Simulation summary

AgHS (Aem2, No. 39), (100) plane strained biaxially by +0.75%
functional: LDA
remark: doubtful: it relaxed to a cell whose proportions differ from the given one's by over 8%
theoretical bandgap energy: 1.72 eV

Na3SbS2Se2 (Fmm2, No. 42)
functional: r2SCANh
theoretical bandgap energy: 2.57 eV

B4AsP3 (P-43m)
functional: HSE
theoretical bandgap energy: 1.92 eV

Dion–Jacobson layered perovskite CsSr2Nb3O10
functional: DD-RSH-CAM
theoretical bandgap energy: 4.13 eV

AuYTe2 (R3m, No. 160)
functional: r2SCAN+D3(BJ)
theoretical bandgap energy: 0.00 eV

palladium diantimonide (Pnnm, No. 58), -2.4% [010] uniaxial strain
functional: WC
theoretical bandgap energy: 0.00 eV
experiment: unstrained PdSb2 (Pa-3): band gap 0 eV (a metal, no gap)

WNbSi (Pmmn, No. 59)
functional: HISS+SOC
theoretical bandgap energy: 0.00 eV

Y2NiZn (Amm2, No. 38)
functional: WC
theoretical bandgap energy: 0.00 eV

LiCu2BiS4 (I-42m, No. 121)
functional: WC
theoretical bandgap energy: 0.00 eV

MoIr5 (P2/m)
functional: HSE
theoretical bandgap energy: 0.00 eV

RbKBr2 (Fm-3m)
functional: HSE
theoretical bandgap energy: 5.08 eV

CaPdGeSi2 (I4mm, No. 107)
functional: HSE
theoretical bandgap energy: 0.00 eV

Ca3PBrI2 (Pm, No. 6)
functional: HSE
theoretical bandgap energy: 3.00 eV

TaCoCuAl (Pmm2)
functional: HSE
theoretical bandgap energy: 0.00 eV

Zr2TiZn (P4_2/mmc, No. 131)
functional: PBEsol+DMFT
theoretical bandgap energy: 0.00 eV

Nb2Cu (P4/nmm, No. 129), in the unit cell of Nb2Au
functional: HSE
theoretical bandgap energy: 0.00 eV